{"formula": "gaseous PMe2(OiPr)", "case": "name: isopropoxydimethylphosphine", "xc": "G0W0@ωB97X-D3(BJ)//ωB97X-D3(BJ)", "remark": "not checked against measurements", "ionization energy of occupied level 15, counted from the highest, degenerate levels grouped [eV]": 22.4, "ionization energy of occupied level 16, counted from the highest, degenerate levels grouped [eV]": 23.5, "ionization energy of occupied level 17, counted from the highest, degenerate levels grouped [eV]": 24.9, "ionization energy of occupied level 18, counted from the highest, degenerate levels grouped [eV]": 31.1}